Calculated properties

DFT-r2SCAN gives Zr2Ta3Fe (space group R-3m) a volume of 18.7 A^3/atom. DFT-HSE06 predicts that Sr2ScOsO6 (space group P21/c) has a calculated energy gap of 1.80 eV. r²SCAN+rVV10 predicts that C8H14O12Sr2 (space group P21/c) has a formation energy per atom of -1.18 eV atom⁻¹. r²SCAN+U predicts that K4Mn3F10 (space group I4/mmm) has an average electron effective mass of 0.55 m0. DFT-r2SCAN predicts that Ag5Au3 (space group I-4m2) has a CIE 1976 lightness of 96, a redness (a*) of -11, a b* of 32 and a C*ab of 34. DFT-r2SCAN gives Mn3RhAl4 (space group P2/m) a volume of 13.7 A^3/atom. r²SCAN+rVV10 predicts that GeH3SBr3 (space group Pc) has an average electron effective mass of 0.28 m0. DFT-r2SCAN gives RaHgF4 (space group C2/c) an energy separation ΔE to the next valence band of 0.10 eV. DFT-r2SCAN predicts that MgCdPdF6 (space group P-31c) has an avg. Bader charge (Mg) of 1.79 e, an avg. Bader charge (Cd) of 1.55 e, an avg. Bader charge (Pd) of 1.31 e and an avg. Bader charge (F) of -0.77 e. DFT-r2SCAN predicts that La4Ag3Si (space group P4/mmm) has an electronic density of states at the Fermi level N(EF) of 0.76 per eV per atom. r²SCAN+U predicts that Cr2SnTeO8 (space group Cmmm) has a mean local plus induced spin moment per Cr atom of 3 Bohr magnetons. DFT-r2SCAN predicts that Sr2Ga5Sn (space group Cmcm) has a first-neighbor distance r(Ga–Ga) of 2.50 Å, a Ga–Sn nearest-neighbor distance of 2.70 Å, a Sr–Ga nearest-neighbor distance of 3.32 Å and a Sr–Sn nearest-neighbor distance of 3.44 Å.